Calculated properties

compound	space group	theory	absolute value of the nuclear quadrupole coupling constant of calcium [MHz]	highest Ca NQR frequency [MHz]
K2LiCaBr5	Cmc21	r2SCAN+rVV10	1.33	0.264